When Ba4N2ClI [R-3m, no. 166] is calculated with WC, the computed bandgap is 1.02 eV.
We ran PET-OMAD-S (machine-learned potential) on TaTiAu8 [Cmmm] and found that its E_f is -0.15 eV atom⁻¹.
When V2NbC2 [C2/c] is calculated with DFT (PBEsol), the volume is 11.0 Å^3/atom.
We ran MACE-MPA-0 (machine-learned potential) on ScAgPdIn [F-43m] and found that its wavenumber of the lowest-lying optical phonon at the Brillouin zone centre (negative if imaginary) is 72.56 cm⁻¹.
We ran Stillinger-Weber (force field) on HgZnS2 [Cm, no. 8] and found that its volume is 22.3 Å^3/atom.
We ran r²SCAN+rVV10 on AlBN2 [Cm, no. 8] (+0.5% biaxial strain in the (100) plane) and found that its volume is 9.0 Å^3/atom.
When ZnHfN2 [I41/amd, no. 141] is calculated with AM05, the computed min. direct gap is 1.683 eV.
We ran TM on MgTiIrGa [F-43m, no. 216] and found that its E_f is -0.58 eV atom⁻¹.
When Fr3LaF6 [I4/m] is calculated with r2SCAN meta-GGA (remark: without LO-TO splitting), the ω_max(Γ) is 433 cm⁻¹.
When Sr2Mg2PdPtSi4 [C222, no. 21] (+2.25% biaxial strain in the (100) plane) is calculated with OFR2, the electronic DOS in a window of about ±0.2 eV centered on the Fermi energy is 0.324 states/eV per atom, the energy relative to the unstrained structure is 9.815 meV per atom and the average in-plane normal stress (+ tensile, − compressive) is 3.695 GPa.
We ran HSE06 hybrid DFT on TaW3 [Immm, no. 71] and found that its E_f is -0.09 eV atom⁻¹.
When Mg2Cd2HgTe5 [R3m, no. 160] is calculated with HLE17, the electron effective mass is 0.13 m0.